Simulation summary

We ran r²SCAN on monoclinic NaCa<sub>2</sub>Al<sub>2</sub>(PO<sub>4</sub>)<sub>2</sub>(OH)F<sub>4</sub>·2H<sub>2</sub>O (P2<sub>1</sub>/m, #11) and found that its mean electron mass is 0.53 m_e.